{"compound": "unsupported (011) nanosheet comprising 8 cationic layers of antipolar Pbca-HfO₂", "system": "hkl in the 10.0 × 5.2 × 5.0 Å cell setting, 3 H₂O/72 Å² adsorbed on each face", "method": "r2SCAN+rVV10", "remark": "not checked against measurements; sensitive to the arrangement of H; the k-mesh can miss a band edge", "ionisation potential averaged over the two faces [eV]": 6.83, "EA (average of both surfaces) [eV]": 2.02, "theoretical band-gap energy (counting any surface states) [eV]": 4.8}
{"compound": "m-ZrO₂ (1̄11) slab in vacuum (P21/c, 2 cation layers)", "system": "lateral cell dimensions optimized, as-cut areas used, no adsorbates", "method": "HSE06 on r2SCAN+rVV10 geometries", "remark": "this method missed its lab check; the k-mesh can miss a band edge", "ionization energy from the bulk VBM averaged over both surfaces [eV]": 7.83}